Computed values

1. Sc2Y2Si2N (I4/mmm): r²SCAN real part of the dielectric function at 633 nm 5.6, absorptive part ε2 of the complex permittivity for 633 nm light 18